{"compound": "Ta at the coherent twin boundary of a Σ3 (111)[11̄0] symmetric tilt bicrystal of fcc Rh", "system": "substituting for Rh, 1.33 solute atoms per nm²", "method": "PBEsol + Landauer transport", "remark": "the same calculation in r2SCAN missed its lab check on pure metals' clean boundaries; may not be converged", "specific resistance added to the clean boundary's [fΩ m²]": 0.0662, "specific resistance [fΩ m²]": 0.144, "mean electron reflection probability [%]": 24.1, "Landauer conductance per area [×10¹⁵ S/m²]": 1.672}
{"compound": "P impurity in a Σ7 [1̄11](321) symmetric tilt boundary of FCC Cu", "system": "substituting for Cu, 1.05 solute atoms per nm²", "method": "r2SCAN + Landauer transport", "remark": "this method missed its lab check on pure metals' clean boundaries; may not be converged", "specific resistance added to the clean boundary's [fΩ m²]": 0.082, "specific resistance [fΩ m²]": 0.238, "mean electron reflection probability [%]": 21.4, "Landauer conductance per area [×10¹⁵ S/m²]": 0.8993}
{"compound": "bcc W Σ5 (310)[001] symmetrical tilt grain boundary containing Ta", "system": "substituting for W, 6.3 solute atoms per nm²", "method": "LAK + Landauer transport", "remark": "the same calculation in r2SCAN missed its lab check on pure metals' clean boundaries; may not be converged", "specific resistance added to the clean boundary's [fΩ m²]": 0.36, "specific resistance [fΩ m²]": 1.65, "mean electron reflection probability [%]": 55.8, "Landauer conductance per area [×10¹⁵ S/m²]": 0.3385}
{"compound": "Mn at the Σ9 symmetric tilt GB in fcc Ir with boundary plane (114) and tilt axis [11̄0]", "system": "substituting for Ir, 0.8 solute atoms per nm²", "method": "r2SCAN + Landauer transport", "remark": "this method missed its lab check on pure metals' clean boundaries; a lower structure may exist; what a magnetic solute adds depends strongly on the functional; may not be converged", "specific resistance added to the clean boundary's [fΩ m²]": 0.029, "specific resistance [fΩ m²]": 0.579, "mean electron reflection probability [%]": 54.2, "Landauer conductance per area [×10¹⁵ S/m²]": 0.9360}
{"compound": "W substituting for Cu at the Σ5 (310)[001] symmetric tilt grain boundary in θ-CuAl2", "system": "1.1 solute atoms per nm²", "method": "r2SCAN + Landauer transport", "remark": "this method missed its lab check on pure metals' clean boundaries; may include another fault beside the boundary; may not be converged", "specific resistance added to the clean boundary's [fΩ m²]": 0.382, "specific resistance [fΩ m²]": 0.884, "mean electron reflection probability [%]": 45.0, "Landauer conductance per area [×10¹⁵ S/m²]": 0.5091}
{"compound": "Zn guest atoms at the symmetric (202̄1)[12̄10] tilt boundary of hcp Ru", "system": "substituting for Ru, 1.39 solute atoms per nm²", "method": "PBEsol + Landauer transport", "remark": "the same calculation in r2SCAN missed its lab check on pure metals' clean boundaries; may not be converged", "specific resistance added to the clean boundary's [fΩ m²]": 0.088, "specific resistance [fΩ m²]": 0.560, "mean electron reflection probability [%]": 45.6, "Landauer conductance per area [×10¹⁵ S/m²]": 0.8134}